Simulation summary

RhBaO₆I in No. 149
functional: r2SCAN
lattice parameter a: 5.235 Å
c: 5.804 Å
volumetric mass density: 5.584 g cm⁻³
average distance from each atom to its closest neighbor: 2.011 Å
shortest I–neighbor distance in the first coordination shell: 1.913 Å
longest I–X distance (X = first-shell neighbor): 1.913 Å

Y₂K₂SeS₃ in No. 8
functional: r2SCAN
volume: 27.1 Å³/atom

ordered Mg₀.₂₅Hg₀.₇₅Te in No. 115
functional: PBEsol
E_f: -0.31 eV/atom

InRhSc₄ in No. 123, keeping the Hf₄RhIn lattice
functional: r2SCAN
remark: without LO-TO splitting
highest phonon wavenumber at q = 0 (without LO–TO splitting): 282 cm^-1

PtSn₂Hf₂S₁₀ in No. 164
functional: LAK
remark: doubtful: it includes the strain energy of another functional's geometry
E_f: -1.04 eV/atom

BiSb₃S₄F₄ in No. 6
functional: PBEsol+D3(BJ)
calculated energy band gap: 1.36 eV

TlPbCsCl₆ in No. 149
functional: HSE12
calculated energy band gap: 3.41 eV

InZr₂C MAX phase in No. 194
functional: mBEEF
remark: doubtful: it includes the strain energy of another functional's geometry
E_f: -0.84 eV/atom

Ru₆ZrHf₂Sc₃ in No. 71
functional: PBEsol
speed of sound (longitudinal, polycrystalline): 5.473 km/s
transverse acoustic velocity vT in polycrystalline form: 2.941 km/s
Debye temperature (elastic): 386.3 K

Al₈CdCaO₁₄ in No. 5, +0.75% uniaxial strain parallel to [010]
functional: r2SCAN
static dielectric constant ε0: 9.3

AlGaIn₂As₄ in No. 160
functional: SevenNet-l3i5 (machine-learned potential)
E_f: -0.31 eV/atom

W2Mo3 in R-3m
functional: r2SCAN
volume: 15.7 Å³/atom

PbFe₅ in No. 164
functional: r2SCAN
electronic density of states near the Fermi level (within about 0.2 eV): 0.507 states/eV per atom
spin polarisation in the vicinity of the Fermi level: -32.78 %
maximum site-projected spin moment: 2.921 Bohr magnetons

Sc₂Y₂CSb₂ in No. 139
functional: r2SCAN
E_f: -1.13 eV/atom

Cd₄BeS₂Te₃ in No. 160
functional: PET-MAD-S 1.6 (machine-learned potential)
C44: 13.88 GPa
isotropic Poisson ratio (VRH): 0.342
speed of sound (longitudinal, polycrystalline): 3.621 km/s
transverse acoustic velocity vT in polycrystalline form: 1.776 km/s
Debye temperature (elastic): 194.4 K

GaZr₂Si₂ in No. 15
functional: PBEsol
Debye temperature (elastic): 405.2 K